Calculated properties

beta-silicon nitride, Mg_Si-P_Si associate, lowest formation energy configuration for each q
functional: r²SCAN
remark: not checked against measurements
relaxation volume in charge state -1 with the Fermi level at the valence band maximum: 6.4 Å³
relaxation volume in charge state -1 with the Fermi level at the conduction band minimum: 4.1 Å³
linear strain dependence of the formation energy under in-plane biaxial tension on (001), defect charge -1, Fermi level pinned at the valence band edge: -112 meV/%
minimum ∂E_form/∂ε over orientations, uniaxial tension along [100] with lateral relaxation, charge state -1, Fermi level at Ev: -57 meV/%
maximum strain derivative of the defect formation energy over orientations, uniaxial tension along [100], charge state -1, Fermi level at the VBM: -12 meV/%

zinc-blende GaAs in F-43m, Cd on Ga's site, in its lowest form at each charge
functional: DD-r2SCAN
relaxation volume in charge state -1 with the Fermi level at the valence band maximum: 9.6 Å³
relaxation volume in charge state -1 with the Fermi level at the conduction band minimum: -8.7 Å³
linear strain dependence of the formation energy under in-plane biaxial tension on (001), defect charge -1, Fermi level pinned at the valence band edge: -51 meV/%
rate of change of formation energy with axial tensile strain, stress applied along [110] only, charge -1, electron chemical potential at the valence band maximum: -25 meV/%

hexagonal lanthanum oxide, Zr_La-O_i associate, lowest formation energy configuration for each q
functional: r²SCAN
remark: not checked against measurements
relaxation volume in charge state -1 with the Fermi level at the valence band maximum: 7.5 Å³
relaxation volume in charge state -1 with the Fermi level at the conduction band minimum: 7.2 Å³
linear strain dependence of the formation energy under in-plane biaxial tension on (001), defect charge -1, Fermi level pinned at the valence band edge: 55 meV/%
rate of change of formation energy with axial tensile strain, stress applied along [100] only, charge -1, electron chemical potential at the valence band maximum: 11 meV/%

silicon-I, Sb_Si-Si_i associate, lowest formation energy configuration for each q
functional: r²SCAN
defect relaxation volume for q = 0: 24.5 Å³
lower bound over defect orientations of the formation energy change per unit tensile biaxial strain in the (001) plane, defect charge 0: -301 meV/%
largest (most positive or least negative) strain derivative of the formation energy among defect orientations, (001) biaxial tension, q = 0: 40 meV/%
minimum ∂E_form/∂ε over orientations, uniaxial tension along [110] with lateral relaxation, charge state 0: -183 meV/%
maximum ∂E_form/∂ε over orientations, uniaxial tension along [110] with lateral relaxation, charge state 0: 25 meV/%

sapphire (alumina), Ca_Al-Zn_Al associate, lowest formation energy configuration for each q
functional: DD-r2SCAN
remark: not checked against measurements
relaxation volume in charge state -1 with the Fermi level at the valence band maximum: 17.1 Å³
relaxation volume in charge state -1 with the Fermi level at the conduction band minimum: 9.0 Å³

quartz (silica) in P3_221, no. 154, Sn_Si-H_i associate, lowest formation energy configuration for each q
functional: r²SCAN
remark: not checked against measurements
relaxation volume in charge state +1 with the Fermi level at the valence band maximum: 10.2 Å³
relaxation volume in charge state +1 with the Fermi level at the conduction band minimum: 25.1 Å³
linear strain dependence of the formation energy under in-plane biaxial tension on (001), defect charge +1, Fermi level pinned at the valence band edge: -42 meV/%
minimum ∂E_form/∂ε over orientations, uniaxial tension along [100] with lateral relaxation, charge state +1, Fermi level at Ev: -47 meV/%
maximum strain derivative of the defect formation energy over orientations, uniaxial tension along [100], charge state +1, Fermi level at the VBM: 24 meV/%

zinc-blende indium phosphide, N_P-P_In associate, lowest formation energy configuration for each q
functional: HSE06
remark: the pair may not be bound
relaxation volume in charge state +2 with the Fermi level at the valence band maximum: -28.0 Å³
relaxation volume in charge state +2 with the Fermi level at the conduction band minimum: 0.4 Å³
lowest (most negative or least positive) strain derivative of the formation energy among defect orientations, (001) biaxial tension, charge state +2, Fermi level at the valence band maximum: 67 meV/%
biaxial strain coefficient of the defect formation energy ((001) plane, tensile positive), highest value over all orientations, charge state +2, Fermi energy at the valence-band edge: 135 meV/%
minimum ∂E_form/∂ε over orientations, uniaxial tension along [110] with lateral relaxation, charge state +2, Fermi level at Ev: 0 meV/%
maximum strain derivative of the defect formation energy over orientations, uniaxial tension along [110], charge state +2, Fermi level at the VBM: 90 meV/%

NiSi (nickel monosilicide) in Pnma, no. 62, I bound to the Si vacancy, I with 6 Ni and 3 Si neighbors
functional: r²SCAN
remark: rough, from a coarse k-mesh
relaxation volume: 14.5 Å³

c-indium oxide, Zn_In-Zr_In associate, lowest formation energy configuration for each q
functional: HSEsol
remark: not checked against measurements
relaxation volume in charge state +1 with the Fermi level at the valence band maximum: -3.2 Å³
relaxation volume in charge state +1 with the Fermi level at the conduction band minimum: 2.3 Å³

cubic boron arsenide in F-43m, no. 216, Ni_B, lowest formation energy configuration for each q
functional: HSE06
remark: not checked against measurements
relaxation volume in charge state -2 with the Fermi level at the valence band maximum: 10.8 Å³
relaxation volume in charge state -2 with the Fermi level at the conduction band minimum: 12.9 Å³
linear strain dependence of the formation energy under in-plane biaxial tension on (001), defect charge -2, Fermi level pinned at the valence band edge: -149 meV/%
minimum ∂E_form/∂ε over orientations, uniaxial tension along [110] with lateral relaxation, charge state -2, Fermi level at Ev: -95 meV/%
maximum strain derivative of the defect formation energy over orientations, uniaxial tension along [110], charge state -2, Fermi level at the VBM: -51 meV/%

4H-silicon carbide, Sc_Si-F_i associate, lowest formation energy configuration for each q
functional: DD-r2SCAN
remark: not checked against measurements
defect relaxation volume for q = 0: 19.7 Å³
dE_f/dε for biaxial strain in the (001) plane, tension positive, q = 0: -435 meV/%
minimum ∂E_form/∂ε over orientations, uniaxial tension along [100] with lateral relaxation, charge state 0: -174 meV/%
maximum ∂E_form/∂ε over orientations, uniaxial tension along [100] with lateral relaxation, charge state 0: -172 meV/%

RuAl (ruthenium aluminide) in Pm-3m, no. 221, F at a vacancy of Ru near Ru on Al's site
functional: r²SCAN
remark: it's magnetic in only some functionals
relaxation volume in a 216-site supercell: 4.1 Å³
shortest defect–Al distance: 1.95 Å
Bader net charge of the fluorine atom forming the defect: -0.95 e

zincite (zinc oxide), Se_O, lowest formation energy configuration for each q
functional: r²SCAN
remark: not checked against measurements
defect relaxation volume for q = 0: 15.4 Å³
dE_f/dε for biaxial strain in the (001) plane, tension positive, q = 0: -137 meV/%
formation energy change per unit tensile strain under [100] uniaxial stress, defect charge 0: -36 meV/%

baddeleyite-type hafnium oxide, Lu_Hf-W_Hf associate, lowest formation energy configuration for each q
functional: r²SCAN
remark: not checked against measurements
relaxation volume in charge state -1 with the Fermi level at the valence band maximum: 3.3 Å³
relaxation volume in charge state -1 with the Fermi level at the conduction band minimum: 2.4 Å³

NiSi2 (nickel disilicide) in Fm-3m, no. 225, added Pt atom, kick-out configuration on an Ni site
functional: r²SCAN
remark: the real crystal may never be dilute in its defects
relaxation volume in a 192-site supercell: 16.4 Å³
shortest defect–Si distance: 2.44 Å
Bader net charge of the platinum atom forming the defect: -2.18 e

beta-Ga2O3 in C2/m, S on O's site next to interstitial O, in its lowest form at each charge
functional: HSE06
remark: the pair may not be bound; not checked against measurements
relaxation volume in charge state -2 with the Fermi level at the valence band maximum: 31.5 Å³
relaxation volume in charge state -2 with the Fermi level at the conduction band minimum: 16.6 Å³
linear strain dependence of the formation energy under in-plane biaxial tension on (001), defect charge -2, Fermi level pinned at the valence band edge: -458 meV/%
rate of change of formation energy with axial tensile strain, stress applied along [100] only, charge -2, electron chemical potential at the valence band maximum: -92 meV/%

Ru-Al compound Ru2Al3 in I4/mmm, no. 139, interstitial carbon (C_i) diffusion, at the highest-energy transition state for diffusion along [001], C coordinated by 2 Ru and 2 Al
functional: r²SCAN
remark: rough, from a coarse k-mesh
relaxation volume: 12.7 Å³

zinc-blende ZnSe in F-43m, Cl on Se's site next to N on Se's site, in its lowest form at each charge
functional: DD-r2SCAN
remark: not checked against measurements
defect relaxation volume for q = 0: -24.4 Å³
lower bound over defect orientations of the formation energy change per unit tensile biaxial strain in the (001) plane, defect charge 0: 66 meV/%
largest (most positive or least negative) strain derivative of the formation energy among defect orientations, (001) biaxial tension, q = 0: 93 meV/%
minimum ∂E_form/∂ε over orientations, uniaxial tension along [110] with lateral relaxation, charge state 0: 17 meV/%
maximum ∂E_form/∂ε over orientations, uniaxial tension along [110] with lateral relaxation, charge state 0: 53 meV/%

hexagonal germanium dioxide, N_O-Y_Ge associate, lowest formation energy configuration for each q
functional: HSE06
remark: not checked against measurements
defect relaxation volume for q = 0: 24.7 Å³

wurtzite gallium nitride in P6_3mc, no. 186, Li_Ga-Mn_Ga associate, lowest formation energy configuration for each q
functional: HSE06
remark: not checked against measurements
relaxation volume in charge state -1 with the Fermi level at the valence band maximum: 0.5 Å³
relaxation volume in charge state -1 with the Fermi level at the conduction band minimum: -5.6 Å³
linear strain dependence of the formation energy under in-plane biaxial tension on (001), defect charge -1, Fermi level pinned at the valence band edge: -39 meV/%
minimum ∂E_form/∂ε over orientations, uniaxial tension along [100] with lateral relaxation, charge state -1, Fermi level at Ev: -41 meV/%
maximum strain derivative of the defect formation energy over orientations, uniaxial tension along [100], charge state -1, Fermi level at the VBM: 1 meV/%

RuO2 (ruthenium dioxide) in P4_2/mnm, no. 136, P bound to the O vacancy, P adjacent to 3 O, with Ru of the host shifted off the regular lattice sites
functional: r²SCAN
remark: run without spin, though r2SCAN would give the crystal moments; rough, from a coarse k-mesh
relaxation volume: 6.1 Å³

rutile tin dioxide in P4_2/mnm, no. 136, Al_Sn-Ta_Sn associate, lowest formation energy configuration for each q
functional: HSE06
remark: not checked against measurements
relaxation volume in charge state +1 with the Fermi level at the valence band maximum: -8.8 Å³
relaxation volume in charge state +1 with the Fermi level at the conduction band minimum: 0.0 Å³

HfZrO4 in Pc, C on O's site next to La on Hf's site, an ordered alloy, in its lowest form at each charge
functional: DD-r2SCAN
remark: not checked against measurements
relaxation volume in charge state +1 with the Fermi level at the valence band maximum: 16.6 Å³
relaxation volume in charge state +1 with the Fermi level at the conduction band minimum: 18.7 Å³
linear strain dependence of the formation energy under in-plane biaxial tension on (001), defect charge +1, Fermi level pinned at the valence band edge: -437 meV/%
rate of change of formation energy with axial tensile strain, stress applied along [100] only, charge +1, electron chemical potential at the valence band maximum: -260 meV/%

wurtzite AlN in P63mc, Si on Al's site next to Y on Al's site, in its lowest form at each charge
functional: HSE06
remark: not checked against measurements
relaxation volume in charge state +1 with the Fermi level at the valence band maximum: 8.9 Å³
relaxation volume in charge state +1 with the Fermi level at the conduction band minimum: 15.9 Å³
linear strain dependence of the formation energy under in-plane biaxial tension on (001), defect charge +1, Fermi level pinned at the valence band edge: -133 meV/%
minimum ∂E_form/∂ε over orientations, uniaxial tension along [100] with lateral relaxation, charge state +1, Fermi level at Ev: -69 meV/%
maximum strain derivative of the defect formation energy over orientations, uniaxial tension along [100], charge state +1, Fermi level at the VBM: -36 meV/%